First-principles data

DFT (r2SCAN) predicts that an In atom (bonded to 5 O; 3.87 Å from the defect) at interstitial H (charge -1; as H on metal; nearest metals Zn at 1.6 Å, Ga at 1.7 Å, Ga at 3.2 Å, Ga at 3.5 Å and Zn at 3.6 Å) in In-Ga-Zn oxide (amorphous, 2:3:1 metal atomic ratio) (remark: such values missed their lab check, which had only other elements; a learned potential made the glass; usually not the lowest form at this charge) has a quadrupole coupling C_Q of ¹¹⁵In of 134 MHz and a field-gradient asymmetry η of 0.58.
DFT (r2SCAN) predicts that an In atom (bonded to 5 O at 2.08 to 2.20 Å) in amorphous InGaO_x (In/Ga = 1/1) (melt-quench model no. 6, without defects) (remark: such values missed their lab check, which had only other elements; a learned potential made the glass) has a quadrupole coupling C_Q of ¹¹⁵In of -127 MHz and a field-gradient asymmetry η of 0.86.